Calculated properties

* GaN, P-Ca pair (PN–CaGa), charge state 0, C_3v symmetry: DFT-r2SCAN mean separation of the defect's phosphorus atom from 3 neighbouring gallium atoms 2.208 Å, total spin magnetic moment 1 μB